DFT results

Li2PbGeTe4 (space group Cm) was studied in r²SCAN+rVV10, where its mean Bader charge (Li) equals 0.88 e, its mean Bader charge (Pb) equals 0.82 e, its mean Bader charge (Ge) equals 0.46 e and its mean Bader charge (Te) equals -0.76 e.
Within r2SCAN, MgTi2O5 (space group Cmcm) is found to have a mean Bader charge (Mg) of 1.77 e, a mean Bader charge (Ti) of 2.26 e and a mean Bader charge (O) of -1.26 e.
Sc3SeI4Br3 (space group P3m1) was studied in r²SCAN+rVV10, where its mean Bader charge (Sc) equals 1.83 e, its mean Bader charge (Se) equals -1.08 e, its mean Bader charge (I) equals -0.61 e and its mean Bader charge (Br) equals -0.66 e.
EuPt4Hg (space group F-43m) was studied in r2SCAN, where its mean Bader charge (Eu) equals 1.52 e, its mean Bader charge (Pt) equals -0.41 e and its mean Bader charge (Hg) equals 0.13 e.
Mg8Au2In (space group C2/m) was studied in r2SCAN, where its mean Bader charge (Mg) equals 1.32 e, its mean Bader charge (Au) equals -3.87 e and its mean Bader charge (In) equals -2.84 e.
Within r²SCAN+U, Na3NpBr6 (space group P21/c) is found to have a mean Bader charge (Na) of 0.89 e, a mean Bader charge (Np) of 2.00 e and a mean Bader charge (Br) of -0.78 e.
Within r2SCAN, Ti2WZn (space group P4/mmm) is found to have a mean Bader charge (Ti) of 1.16 e, a mean Bader charge (W) of -1.40 e and a mean Bader charge (Zn) of -0.92 e.
Within r2SCAN, NdPuN2I (space group P21/m) is found to have a mean Bader charge (Nd) of 1.92 e, a mean Bader charge (Pu) of 1.97 e, a mean Bader charge (N) of -1.57 e and a mean Bader charge (I) of -0.76 e.
Within r2SCAN, SrMgIn2Ga2 (space group P-3m1) is found to have a mean Bader charge (Sr) of 1.34 e, a mean Bader charge (Mg) of 1.43 e, a mean Bader charge (In) of -0.62 e and a mean Bader charge (Ga) of -0.77 e.
Sc2Mg5Zn (space group Amm2) was studied in r2SCAN, where its mean Bader charge (Sc) equals 1.05 e and its mean Bader charge (Zn) equals -2.44 e.
Sc6Ir5Au (space group Cmmm) was studied in r2SCAN, where its mean Bader charge (Sc) equals 1.64 e, its mean Bader charge (Ir) equals -1.70 e and its mean Bader charge (Au) equals -1.35 e.
Within r2SCAN, LaPd4In3 (space group R-3m) is found to have a mean Bader charge (La) of 1.60 e, a mean Bader charge (Pd) of -0.77 e and a mean Bader charge (In) of 0.50 e.